- Ba1 Bi1 Cs1(103) [P4/nmm]: DFT-r2SCAN E_surf 0.24 J/m2
- N11 Si6 Y3 [P4bm]: DFT-r2SCAN net magnetic moment μ 0.00 Bohr magnetons per atom
- Cs2 Ni1 O4(101) [Pnma], no spin: r2SCAN+U VBM depth below vacuum 4.65 eV
- Hf1 O3 Rb2(001) [P21/m]: DFT-r2SCAN E_surf 0.29 J/m2
- CsAgSiTe3 [P213]: DFT-HSE06 calculated electronic band gap 2.16 eV
- Mg2SnSe4 [Cmmm]: DFT-HSE06 calculated electronic band gap 1.11 eV
- Mg1 Ni1 O2 [I41/amd], temperature: 300: Boltzmann equation in r2SCAN+U mean phonon Γ/ω at 300 K (r2SCAN+U BTE) 1.02 %, relative contribution of phonon coherences to the lattice thermal conductivity at 300 K (BTE, r2SCAN+U) 1.29 %
- Cd3Se2S [Cc]: r2SCAN+rVV10 crystallographic density Dx 5.36 g/cm3, decomposition energy ΔEd (compound minus competing phases) 3 meV/atom, cohesive energy 2.82 eV atom⁻¹
- Al2 Bi1 Se4 [P4/nnc]: r2SCAN+rVV10 crystallographic density Dx 5.09 g/cm3, decomposition energy ΔEd (compound minus competing phases) -38 meV/atom, cohesive energy 3.83 eV atom⁻¹
- Ag1 Pt2 Sc1 Sn3 Zr2 [Imm2]: HSEsol calculated lowest direct bandgap 1.06 eV, crystallographic density Dx 9.39 g/cm3
- karrooite (magnesium dititanate) [Cmcm]: DFT-r2SCAN crystallographic density Dx 3.78 g/cm3, decomposition energy ΔEd (compound minus competing phases) 97 meV/atom, cohesive energy 6.34 eV atom⁻¹; vs observed: density = 3.66 g/cm³
- Sn2 Te3 Zr11 [F222]: r2SCAN+rVV10 ΔEf -0.59 eV atom⁻¹
- Cl5 Ga1 Hg2 [P2/c]: DFT-HSE06 calculated lowest direct bandgap 3.95 eV, calculated electronic band gap Eg with SOC included 3.76 eV
- Ba2ScSbO6 [Fm-3m]: DFT-r2SCAN atomic volume 13.9 Å^3/atom
- Hg1 Si1 Sr4 [Pmn21]: DFT-r2SCAN atomic volume 35.9 Å^3/atom
- boron oxyfluoride [Pca21]: DFT-r2SCAN high-frequency dielectric constant ε∞ 2.17, lowest optical phonon frequency ω_opt(Γ) 137 1/cm, highest phonon frequency at Γ with the non-analytical term correction 1415 1/cm